Computed values

With PBEsol on r2SCAN+rVV10 geometries, we obtain for an unsupported 7-cation-layer Hf₀.₅Zr₀.₅O₂ (010) slab cleaved from the monoclinic P21/c phase (Hf and Zr ordered on alternating planes, unpassivated) (remark: not checked against measurements) a surface energy per unit area (mean of both faces) of 1.42 J/m², a ΔE vs. bulk monoclinic (P21/c) of 337.0 meV per cation and an absolute vacuum-level difference between the two surfaces of 0.02 eV. With HSE06 on r2SCAN+rVV10 geometries, we obtain for a polar o-phase (Pca21) ZrO₂ (010) film with 6 layers of metal ions and vacuum on both sides (clean (2×1) slab, [001] polar axis) (remark: not checked against measurements) a surface energy per unit area (mean of both faces) of 1.55 J/m², a ΔE vs. bulk monoclinic (P21/c) of 495.0 meV per cation, a parent-crystal ΔE vs. bulk monoclinic (P21/c) of 62.7 meV per cation and an absolute vacuum-level difference between the two surfaces of 0.00 eV.